Calculated properties

- PaRhAl5 intermetallic (#123): r2SCAN meta-GGA D_calc 6.11 g/cm3, signed distance to the hull of all other phases (positive above) -16 meV atom⁻¹, cohesive energy of the solid 4.82 eV/atom, electronic density of states at the Fermi level N(E_F) 0.68 per eV per atom
- bismuth zinc vanadium oxide BiZn2VO6 (#2): r²SCAN+rVV10 D_calc 6.32 g/cm3, signed distance to the hull of all other phases (positive above) 10 meV atom⁻¹, cohesive energy of the solid 4.73 eV/atom
- Sc5MgZn6 (Immm): r2SCAN meta-GGA D_calc 4.87 g/cm3, signed distance to the hull of all other phases (positive above) 12 meV atom⁻¹, cohesive energy of the solid 2.93 eV/atom, electronic density of states at the Fermi level N(E_F) 0.59 per eV per atom
- Hf2Co intermetallic (#140): r2SCAN meta-GGA D_calc 12.85 g/cm3, signed distance to the hull of all other phases (positive above) 63 meV atom⁻¹, cohesive energy of the solid 6.03 eV/atom, electronic density of states at the Fermi level N(E_F) 0.67 per eV per atom
- strontium bismuth nitride Sr9Bi3N2 (#123): r²SCAN+rVV10 D_calc 5.50 g/cm3, signed distance to the hull of all other phases (positive above) 58 meV atom⁻¹, cohesive energy of the solid 3.42 eV/atom, electronic density of states at the Fermi level N(E_F) 0.28 per eV per atom
- Ti2NbBi intermetallic (#123): r2SCAN meta-GGA D_calc 8.72 g/cm3, signed distance to the hull of all other phases (positive above) 19 meV atom⁻¹, cohesive energy of the solid 4.69 eV/atom, electronic density of states at the Fermi level N(E_F) 0.74 per eV per atom
- ordered Mg0.5Cd0.5Se (#122): r2SCAN meta-GGA D_calc 4.45 g/cm3, signed distance to the hull of all other phases (positive above) 4 meV atom⁻¹, cohesive energy of the solid 3.07 eV/atom
- Γ phase (Fe4Zn9): r2SCAN meta-GGA D_calc 7.70 g/cm3, signed distance to the hull of all other phases (positive above) -8 meV atom⁻¹, cohesive energy of the solid 2.48 eV/atom, electronic density of states at the Fermi level N(E_F) 0.31 per eV per atom
- NdFe2Al intermetallic (#51): r2SCAN meta-GGA D_calc 6.39 g/cm3, signed distance to the hull of all other phases (positive above) 44 meV atom⁻¹, electronic density of states at the Fermi level N(E_F) 0.50 per eV per atom
- LaZnSn intermetallic (#194): rev-vdW-DF2 D_calc 6.90 g/cm3, signed distance to the hull of all other phases (positive above) -65 meV atom⁻¹, electronic density of states at the Fermi level N(E_F) 0.17 per eV per atom
- HgZnSi2As4 (I-4): r²SCAN+rVV10 D_calc 5.75 g/cm3, signed distance to the hull of all other phases (positive above) 28 meV atom⁻¹, cohesive energy of the solid 3.18 eV/atom
- Sc3Te2Se2 (C2/m): r2SCAN meta-GGA D_calc 5.05 g/cm3, signed distance to the hull of all other phases (positive above) 44 meV atom⁻¹, cohesive energy of the solid 4.76 eV/atom, electronic density of states at the Fermi level N(E_F) 0.43 per eV per atom
- Sc2CoZn (P4/mmm): r2SCAN meta-GGA D_calc 5.19 g/cm3, signed distance to the hull of all other phases (positive above) -7 meV atom⁻¹, cohesive energy of the solid 3.94 eV/atom, electronic density of states at the Fermi level N(E_F) 0.51 per eV per atom
- ordered InSb0.5As0.5 (#115): r²SCAN+rVV10 D_calc 5.65 g/cm3, signed distance to the hull of all other phases (positive above) 23 meV atom⁻¹, cohesive energy of the solid 3.05 eV/atom, electronic density of states at the Fermi level N(E_F) 0.00 per eV per atom
- LiAlSe2 (I-42d): r2SCAN meta-GGA D_calc 3.43 g/cm3, signed distance to the hull of all other phases (positive above) -101 meV atom⁻¹, cohesive energy of the solid 3.82 eV/atom
- gallium vanadium fluoride GaVF6 (#148): r²SCAN+U D_calc 4.05 g/cm3, signed distance to the hull of all other phases (positive above) 0 meV atom⁻¹
- TaSb3O8 (Pc): r2SCAN meta-GGA D_calc 7.00 g/cm3, signed distance to the hull of all other phases (positive above) -1 meV atom⁻¹, cohesive energy of the solid 5.15 eV/atom
- Pd2Zn (Pnma): r2SCAN meta-GGA D_calc 10.75 g/cm3, signed distance to the hull of all other phases (positive above) -22 meV atom⁻¹, cohesive energy of the solid 3.70 eV/atom, electronic density of states at the Fermi level N(E_F) 0.23 per eV per atom
- Mn3Fe4(PO4)6 (P-1): r²SCAN+U D_calc 3.77 g/cm3
- scandium hafnium nitride Sc5HfN4 (#12): r2SCAN meta-GGA D_calc 5.47 g/cm3, signed distance to the hull of all other phases (positive above) 73 meV atom⁻¹, cohesive energy of the solid 6.25 eV/atom, electronic density of states at the Fermi level N(E_F) 0.40 per eV per atom
- Ti5Tl intermetallic (#155): r2SCAN meta-GGA D_calc 6.81 g/cm3, signed distance to the hull of all other phases (positive above) 73 meV atom⁻¹, cohesive energy of the solid 4.23 eV/atom, electronic density of states at the Fermi level N(E_F) 0.55 per eV per atom
- Ca3Ag6In5 (Immm): r2SCAN meta-GGA D_calc 6.91 g/cm3, signed distance to the hull of all other phases (positive above) 19 meV atom⁻¹, cohesive energy of the solid 2.87 eV/atom, electronic density of states at the Fermi level N(E_F) 0.41 per eV per atom
- ZnAlSbS (#160): r²SCAN+rVV10 D_calc 4.19 g/cm3, signed distance to the hull of all other phases (positive above) 82 meV atom⁻¹, cohesive energy of the solid 3.34 eV/atom
- Mn3Pd7 intermetallic (#12): r²SCAN+rVV10 D_calc 10.32 g/cm3, signed distance to the hull of all other phases (positive above) 8 meV atom⁻¹, cohesive energy of the solid 4.56 eV/atom, electronic density of states at the Fermi level N(E_F) 0.52 per eV per atom
- zirconium sulfide Zr3S (#63): r2SCAN meta-GGA D_calc 6.48 g/cm3, signed distance to the hull of all other phases (positive above) 28 meV atom⁻¹, cohesive energy of the solid 5.90 eV/atom, electronic density of states at the Fermi level N(E_F) 0.50 per eV per atom
- Ti4O3N (#221): r2SCAN meta-GGA D_calc 5.44 g/cm3, signed distance to the hull of all other phases (positive above) 206 meV atom⁻¹, cohesive energy of the solid 6.38 eV/atom, electronic density of states at the Fermi level N(E_F) 0.58 per eV per atom
- Tm2CdIn5 intermetallic (#55): r2SCAN meta-GGA D_calc 9.06 g/cm3, signed distance to the hull of all other phases (positive above) -6 meV atom⁻¹, electronic density of states at the Fermi level N(E_F) 0.36 per eV per atom
- Y2Ga3 intermetallic (#63): r2SCAN meta-GGA D_calc 5.81 g/cm3, signed distance to the hull of all other phases (positive above) 0 meV atom⁻¹, cohesive energy of the solid 4.13 eV/atom, electronic density of states at the Fermi level N(E_F) 0.41 per eV per atom
- Mg2SnGeP4 (#82): r2SCAN meta-GGA D_calc 3.22 g/cm3, signed distance to the hull of all other phases (positive above) 7 meV atom⁻¹, cohesive energy of the solid 3.42 eV/atom
- Ruddlesden-Popper Sr3Fe2O6: r²SCAN+U D_calc 5.14 g/cm3, signed distance to the hull of all other phases (positive above) -19 meV atom⁻¹
- lutetium gold sulfide LuAuS2 (#194): r2SCAN meta-GGA D_calc 7.22 g/cm3, signed distance to the hull of all other phases (positive above) 37 meV atom⁻¹, cohesive energy of the solid 4.87 eV/atom
- 4H-tin diselenide: optB86b-vdW D_calc 5.85 g/cm3, signed distance to the hull of all other phases (positive above) -19 meV atom⁻¹; vs observed: SnSe2 (trigonal, P-3m1): density = 6.01 g/cm³